formula, system, method, remark, reactant adsorption energy before reaction (negative means binding) [eV], "net reaction energy including product desorption, relative to the separated reactants [eV]", "reaction energy with products still adsorbed, relative to the separated reactants [eV]", energy of the desorbed gaseous product relative to its adsorbed state [eV]
amorphous SiO2 with 4.1×10¹⁴ F atoms/cm², "etch step (*O)SiF3 + F(g) → *O• + SiF4(g) (F• breaking the last Si-O back bond, from the Si side; once the site has reacted with 2 HF), initial first coordination shell of one Si: F at 1.56, 1.57, 1.57 Å and O at 1.60 Å, in-plane cell area 1.45 nm²", HSE06-D3(BJ)//r²SCAN+rVV10, "not checked against measurements; one patch of a glass that a learned potential made; one site of one small amorphous model; the surface is metastable, as it has a lower form", -0.03, -0.35, -0.78, 0.43